Simulation summary

Mg4Ag3Ga (P4/mmm) by DFT (PBEsol) (remark: doubtful) => DOS within ~0.4 eV of E_F 0.280 states/eV per atom
tetragonal CaMg4Au2 (P42/mnm) by r²SCAN+SOC => DOS within ~0.4 eV of E_F 0.390 states/eV per atom
cubic ScTaRuFe (F-43m), Hf_Ta center, sublattice concentration 1/8 by OFR2 (remark: doubtful) => DOS within ~0.4 eV of E_F 0.252 states/eV per atom
orthorhombic Ti2Zn5Sn (Pbam), Ag_Zn center (site 3 of 3), sublattice concentration 1/20 by hybrid DFT (HSE06) => DOS within ~0.4 eV of E_F 0.363 states/eV per atom
TaNb2WSe8 (Imm2), neutral Se vacancy (site 2 of 4), 24-atom cell by rVV10 (remark: doubtful: the cell's symmetry or starting geometry may have kept it from a lower structure) => DOS within ~0.4 eV of E_F 0.474 states/eV per atom
Cu2GeTe3 (Cc) by DFT (PBEsol) => DOS within ~0.4 eV of E_F 0.257 states/eV per atom
trigonal Co5Pt3Ni6 (P3m1), Cu_Ni center (site 6 of 6), with 16.7% copper by DFT-LDA => DOS within ~0.4 eV of E_F 1.181 states/eV per atom, spin polarization near E_F -58.01 %, net spin magnetic moment per cell 12.03 μ_B, largest on-site spin moment 1.764 μ_B
tetragonal RaMn2Bi2 (I4/mmm), neutral v_Ra center, 25 atoms/cell by DFT (r2SCAN) => DOS within ~0.4 eV of E_F 0.401 states/eV per atom, net spin magnetic moment per cell 0.000 μ_B, largest on-site spin moment 4.091 μ_B
tetragonal Mg6GaSn (P4/mmm), As_Sn center, sublattice concentration 1/8 by DFT-LDA => DOS within ~0.4 eV of E_F 0.343 states/eV per atom
LaAlGe2 (P-3m1) by PBEsol+SOC => DOS within ~0.4 eV of E_F 0.359 states/eV per atom
tetragonal SrMg2PtGe (I4mm) by DFT (PBEsol) => DOS within ~0.4 eV of E_F 0.469 states/eV per atom
orthorhombic ordered In0.5Ga0.5Sb (C222), Cd_In center, sublattice concentration 1/8 by DFT (PBEsol) => DOS within ~0.4 eV of E_F 0.393 states/eV per atom
trigonal TiMo2Se6 (P3m1), As_Se center (site 6 of 6), sublattice concentration 1/24 by HISS => DOS within ~0.4 eV of E_F 0.140 states/eV per atom
NbPtPd4 (Cmmm) by r²SCAN+rVV10+SOC => DOS within ~0.4 eV of E_F 0.643 states/eV per atom
Ti5B2Se (I4/mcm), neutral Se-on-Ti antisite (3-fold site), 32-atom cell by DFT (r2SCAN) => DOS within ~0.4 eV of E_F 0.798 states/eV per atom
Pd5SnSi (P4/mmm), neutral Sn vacancy, 28-atom cell by hybrid DFT (HSE06) => DOS within ~0.4 eV of E_F 0.248 states/eV per atom
hexagonal BaPt3Cu2 (P6/mmm), neutral H_i center, 36 atoms/cell by vdW-DF2 => DOS within ~0.4 eV of E_F 0.459 states/eV per atom
RuO2 (Pa-3), Ga substituting for Ru, 1 in 8 by optPBE-vdW => DOS within ~0.4 eV of E_F 0.604 states/eV per atom
cubic MgIrAgIn (F-43m), neutral Ag_Ir center, 32 atoms/cell by r²SCAN+SOC => DOS within ~0.4 eV of E_F 0.374 states/eV per atom
monoclinic Hf2Zr4TiN7 (Cm) by BEEF-vdW => DOS within ~0.4 eV of E_F 0.350 states/eV per atom
Hf2Ta2V3C7 (R-3m) by optB86b-vdW => DOS within ~0.4 eV of E_F 0.434 states/eV per atom
monoclinic Ti3TaC (C2/m), P_C center, sublattice concentration 1/6 by SOGGA11 => DOS within ~0.4 eV of E_F 1.037 states/eV per atom
tetragonal SrY3In4 (P4/mmm), neutral v_Sr center, 32 atoms/cell by TM => DOS within ~0.4 eV of E_F 0.622 states/eV per atom
monoclinic La6RhP2S3 (C2/m), neutral v_S center (site 2 of 2), 36 atoms/cell by DFT (r2SCAN) => DOS within ~0.4 eV of E_F 0.565 states/eV per atom